Calculated properties

Q: What does PBE give for Al₂NiRu (Pmn2₁, #31)?
A: The near-Fermi-level density of states (DOS, window half-width ≈ 0.2 eV) is 0.601 states/eV per atom.

Q: What does revPBE give for AlTa (P4/mmm, #123) (+1% uniaxial deformation along [001]) (remark: doubtful)?
A: The near-Fermi-level density of states (DOS, window half-width ≈ 0.2 eV) is 0.349 states/eV per atom.

Q: What does LDA (VWN) give for NiAs-type PtSb?
A: The near-Fermi-level density of states (DOS, window half-width ≈ 0.2 eV) is 0.480 states/eV per atom.

Q: What does r²SCAN give for FeCoN₂ (P-4m2, #115)?
A: The near-Fermi-level density of states (DOS, window half-width ≈ 0.2 eV) is 0.620 states/eV per atom and the average vF is 3.287 10⁵ m/s.

Task: estimate the PBE result for CuHfN2 (P3m1) (-4.5% uniaxial strain along [0001]).
Answer: near-Fermi-level density of states (DOS, window half-width ≈ 0.2 eV) 0.864 states/eV per atom, average vF 2.530 10⁵ m/s, ΔE vs. the undeformed cell 21.87 meV/atom and uniaxial stress (tension positive) -12.54 GPa

Task: estimate the PBEsol result for Sn₂Co₃Mn₃ (Amm2, #38) (biaxially strained by -2% in the (001) plane).
Answer: near-Fermi-level density of states (DOS, window half-width ≈ 0.2 eV) 1.231 states/eV per atom, spin polarisation in the vicinity of the Fermi level -32.59 % and maximum local spin moment 2.256 μ_B

Task: estimate the PBEsol result for V3PdCu3Mg (P4mm) (+2.4% biaxial strain in the (001) plane, other dimensions held) (remark: doubtful: the average over energy may be far from the value at the Fermi level itself, and can even change the other way).
Answer: near-Fermi-level density of states (DOS, window half-width ≈ 0.2 eV) 0.606 states/eV per atom

Task: estimate the LDA result for CSi₂ (P-3m1, #164).
Answer: near-Fermi-level density of states (DOS, window half-width ≈ 0.2 eV) 0.220 states/eV per atom

Task: estimate the r²SCAN result for BiPd (P63/mmc).
Answer: near-Fermi-level density of states (DOS, window half-width ≈ 0.2 eV) 0.443 states/eV per atom and average vF 9.119 10⁵ m/s

Task: estimate the r²SCAN result for NbTiSi₄ (F222, #22).
Answer: near-Fermi-level density of states (DOS, window half-width ≈ 0.2 eV) 0.237 states/eV per atom

Task: estimate the LDA result for CrBaSb₂ (I4/mmm, #139).
Answer: near-Fermi-level density of states (DOS, window half-width ≈ 0.2 eV) 0.755 states/eV per atom and maximum local spin moment 2.885 μ_B

Q: What does PBE give for Ni₂Co₂RuFe (Pm, #6) (+2% uniaxial deformation along [010])?
A: The near-Fermi-level density of states (DOS, window half-width ≈ 0.2 eV) is 1.377 states/eV per atom, the spin polarisation in the vicinity of the Fermi level is -28.54 %, the maximum local spin moment is 2.395 μ_B, the ΔE vs. the undeformed cell is 3.611 meV/atom and the uniaxial stress (tension positive) is 4.815 GPa.

Q: What does LDA give for C54 titanium digermanide (biaxially strained by -1.5% in the (001) plane)?
A: The near-Fermi-level density of states (DOS, window half-width ≈ 0.2 eV) is 0.378 states/eV per atom.

Task: estimate the PBE+U result for Ni₂Sr₃O₅ (Immm, #71) (biaxially strained by +2.4% in the (100) plane).
Answer: near-Fermi-level density of states (DOS, window half-width ≈ 0.2 eV) 0.213 states/eV per atom, spin polarisation in the vicinity of the Fermi level -25.96 % and maximum local spin moment 0.882 μ_B

Task: estimate the PBE result for NbRuO₄ (Cmmm, #65) (+1.6% uniaxial deformation along [100]).
Answer: near-Fermi-level density of states (DOS, window half-width ≈ 0.2 eV) 0.522 states/eV per atom, spin polarisation in the vicinity of the Fermi level -41.91 %, maximum local spin moment 0.645 μ_B, ΔE vs. the undeformed cell 3.175 meV/atom and uniaxial stress (tension positive) 5.716 GPa

Q: What does PBE give for Fe2CoNi (P2/m) (-2.4% biaxial strain in the (100) plane)?
A: The near-Fermi-level density of states (DOS, window half-width ≈ 0.2 eV) is 0.958 states/eV per atom, the spin polarisation in the vicinity of the Fermi level is -66.70 %, the maximum local spin moment is 2.579 μ_B, the ΔE vs. the undeformed cell is 18.51 meV/atom and the average in-plane stress (tensile positive) is -10.96 GPa.

Q: What does SCAN give for GaBNP (P3m1, #156) (under an applied pressure of 2 GPa)?
A: The near-Fermi-level density of states (DOS, window half-width ≈ 0.2 eV) is 0.152 states/eV per atom and the average vF is 12.11 10⁵ m/s.

Task: estimate the LDA result for Ti4CN3 (Cmmm).
Answer: near-Fermi-level density of states (DOS, window half-width ≈ 0.2 eV) 0.369 states/eV per atom

Q: What does PBEsol give for delta-titanium mononitride?
A: The near-Fermi-level density of states (DOS, window half-width ≈ 0.2 eV) is 0.420 states/eV per atom and the average vF is 7.110 10⁵ m/s.

Task: estimate the r²SCAN result for LaAl4 (I4/mmm) (on the lattice of SrAl4).
Answer: near-Fermi-level density of states (DOS, window half-width ≈ 0.2 eV) 0.495 states/eV per atom

Task: estimate the r²SCAN result for Ca3SiGe5 (R3) (-2.4% biaxial strain in the (0001) plane).
Answer: near-Fermi-level density of states (DOS, window half-width ≈ 0.2 eV) 0.072 states/eV per atom

Q: What does LDA give for VC (vanadium monocarbide) (Fm-3m, #225) (constrained to the TiC lattice)?
A: The near-Fermi-level density of states (DOS, window half-width ≈ 0.2 eV) is 0.637 states/eV per atom and the average vF is 4.240 10⁵ m/s.

Task: estimate the PBEsol result for Cr₃TaSi₄ (R3, #146) (+1% uniaxial deformation along [0001]).
Answer: near-Fermi-level density of states (DOS, window half-width ≈ 0.2 eV) 0.886 states/eV per atom, ΔE vs. the undeformed cell 1.128 meV/atom and uniaxial stress (tension positive) 2.910 GPa

Q: What does PBEsol give for β-tin elemental silicon (I4₁/amd, #141) (biaxially strained by -1% in the (001) plane)?
A: The near-Fermi-level density of states (DOS, window half-width ≈ 0.2 eV) is 0.351 states/eV per atom, the average vF is 12.59 10⁵ m/s and the average in-plane stress (tensile positive) is -2.949 GPa.

Task: estimate the PBE result for CoRu (C2/m, #12) (+2.25% uniaxial deformation along [010]).
Answer: near-Fermi-level density of states (DOS, window half-width ≈ 0.2 eV) 1.290 states/eV per atom, average vF 3.024 10⁵ m/s, spin polarisation in the vicinity of the Fermi level 6.32 %, maximum local spin moment 1.052 μ_B, ΔE vs. the undeformed cell 5.577 meV/atom and uniaxial stress (tension positive) 6.405 GPa

Task: estimate the PBE result for Nb₃TaN₄ (R-3m, #166) (under an applied pressure of 1.5 GPa).
Answer: near-Fermi-level density of states (DOS, window half-width ≈ 0.2 eV) 0.439 states/eV per atom

Task: estimate the PBEsol result for Cr₂WTaP₄ (Amm2, #38).
Answer: near-Fermi-level density of states (DOS, window half-width ≈ 0.2 eV) 0.441 states/eV per atom

Q: What does PBEsol give for CuRu (P3m1, #156)?
A: The near-Fermi-level density of states (DOS, window half-width ≈ 0.2 eV) is 1.073 states/eV per atom.

Q: What does r2SCAN+rVV10 give for MoN (I4/mmm)?
A: The near-Fermi-level density of states (DOS, window half-width ≈ 0.2 eV) is 0.465 states/eV per atom and the average vF is 4.616 10⁵ m/s.

Task: estimate the rVV10 result for 1T-chromium disulfide.
Answer: near-Fermi-level density of states (DOS, window half-width ≈ 0.2 eV) 0.670 states/eV per atom, average vF 2.706 10⁵ m/s, spin polarisation in the vicinity of the Fermi level 83.97 % and maximum local spin moment 2.199 μ_B

Q: What does r²SCAN give for Ga₆VNb (C2/m, #12)?
A: The near-Fermi-level density of states (DOS, window half-width ≈ 0.2 eV) is 0.161 states/eV per atom.

Q: What does r²SCAN give for rhombohedral elemental antimony (biaxially strained by -3% in the (10-10) plane) (remark: doubtful)?
A: The near-Fermi-level density of states (DOS, window half-width ≈ 0.2 eV) is 0.078 states/eV per atom.